Computed values

Within LAK on r²SCAN geometries, an O atom (bonded to 1 In, 1 Ga and 2 Zn; 2.89 Å from the defect) at an O vacancy holding two H (charge +2; as one H on metal and a hydroxyl; the missing O was bonded to 2 Ga and 2 Zn; nearest metals Zn at 1.5 Å, Ga at 1.9 Å, Zn at 2.2 Å, Ga at 2.3 Å and Ga at 3.3 Å) in amorphous In-Ga-Zn-O (In:Ga:Zn = 1:3:2) (remark: such values missed their lab check; a learned potential made the glass) is found to have a ¹⁷O C_Q of -2.96 MHz.

An O atom (bonded to 3 In and 1 Ga at 1.89 to 2.49 Å) in amorphous In-Ga oxide (In:Ga = 1:1) (defect-free, quenched sample 7) was studied in r2SCAN (remark: such values missed their lab check; a learned potential made the glass), where its ¹⁷O C_Q equals -2.26 MHz and its EFG asymmetry parameter η equals 0.59.

An O atom (bonded to 2 Ga and 1 Zn; 3.69 Å from the defect) at interstitial H (charge +1; as a hydroxyl; nearest metals Zn at 2.5 Å, Zn at 2.6 Å, Zn at 2.6 Å, Zn at 2.7 Å and Zn at 2.7 Å) in a-Ga-Zn-O (cation ratio Ga:Zn = 1:5) was studied in HSE06 on r²SCAN geometries (remark: such values missed their lab check; a learned potential made the glass; includes a lasting rearrangement of the glass), where its ¹⁷O C_Q equals 5.20 MHz.

Within HSE06 on r²SCAN geometries, an O atom (bonded to 2 In and 1 Ga; 3.48 Å from the defect) at interstitial H (charge -1; as a hydroxyl; nearest metals Zn at 2.6 Å, In at 2.7 Å, Ga at 3.4 Å, Ga at 3.5 Å and Zn at 3.6 Å) in low-density non-crystalline InGaZnO4 (mass density 5.24 g/cm³) (remark: such values missed their lab check; a learned potential made the glass; metals trap two of the electrons, and in HSE06 such forms are almost never as stable as charge +1; includes a lasting rearrangement of the glass) is found to have a ¹⁷O C_Q of 3.97 MHz.

Within HSE06 on r²SCAN geometries, an O atom (bonded to 3 Ga at 1.87 to 1.88 Å) in non-crystalline Ga2O3 (sample 5, generated by quenching, no defect introduced) (remark: such values missed their lab check; a learned potential made the glass) is found to have a ¹⁷O C_Q of 4.80 MHz.

An O atom (bonded to 3 In and 1 Ga; 2.98 Å from the defect) at interstitial H (charge -1; as H on metal; nearest metals Zn at 1.6 Å, In at 1.9 Å, In at 3.1 Å, In at 3.3 Å and Zn at 3.5 Å) in amorphous In-Ga-Zn-O (In:Ga:Zn = 2:1:3) was studied in HSE06 on r²SCAN geometries (remark: such values missed their lab check; a learned potential made the glass; usually not the lowest form at this charge), where its ¹⁷O C_Q equals 3.36 MHz.

Within r2SCAN, an O atom (bonded to 1 In and 3 Zn at 1.95 to 2.13 Å) in a-In-Zn-O (cation ratio In:Zn = 1:3) (sample 6, generated by quenching, no defect introduced) (remark: such values missed their lab check; a learned potential made the glass) is found to have a ¹⁷O C_Q of -1.82 MHz and an EFG asymmetry parameter η of 0.28.

Within HSE06 on r²SCAN geometries, an O atom (bonded to 3 In and 1 Ga; 2.82 Å from the defect) at an O vacancy (charge +2; the missing O was bonded to 4 In; nearest metals In at 2.4 Å, In at 2.4 Å, In at 2.6 Å, In at 2.7 Å and Ga at 3.3 Å) in amorphous In-Ga-Zn-O (In:Ga:Zn = 3:2:1) (remark: such values missed their lab check; a learned potential made the glass; includes a lasting rearrangement of the glass) is found to have a ¹⁷O C_Q of 1.89 MHz.